{"formula": "bixbyite In2O3", "sg": "Ia-3, no. 206", "case": "complex of an interstitial fluorine atom and an interstitial hydrogen atom, charge +1, spin 1/2, about C1 symmetry, nucleus: H with 1 O at 0.98 Å, part of the defect, 7.64 Å from the atom with the most spin", "xc": "r²SCAN on HSE06 geometries", "remark": "the defect's images may have set the spin's place", "isotropic component of the ¹H hyperfine tensor [MHz]": -0.06, "axial component b of the ¹H hyperfine tensor (with A∥ = a + 2b) [MHz]": 0.40, "spin-up minus spin-down electron count in the atom's Voronoi cell [electrons]": 0.000}
{"formula": "c-BN", "case": "complex of silicon at the boron position and an interstitial hydrogen atom, charge +1, spin 1/2, about C3v symmetry, nucleus: H with 3 B at 1.60 Å, 1 Si at 1.63 Å and 3 N at 1.79 Å, part of the defect and with the most spin", "xc": "PBEsol on HSE06 geometries", "remark": "this charge is never the stable one", "isotropic component of the ¹H hyperfine tensor [MHz]": 1076, "axial component b of the ¹H hyperfine tensor (with A∥ = a + 2b) [MHz]": 10.2, "spin-up minus spin-down electron count in the atom's Voronoi cell [electrons]": 0.427}